{"compound": "trigonal Mg₄Bi", "space_group": "P3̄m1", "method": "r²SCAN", "remark": "without LO-TO splitting", "top zone-centre optical mode [cm⁻¹]": 262}
{"compound": "tetragonal Sc₂ZrIn", "space_group": "P4/mmm", "system": "(001) biaxial strain, ε = +1%", "method": "HSE06", "remark": "without LO-TO splitting", "top zone-centre optical mode [cm⁻¹]": 216}